Simulation summary

| Compound | Method | Enthalpy of formation [eV/atom] |
|---|---|---|
| sigma-Nb2Pt | r²SCAN | -0.5 |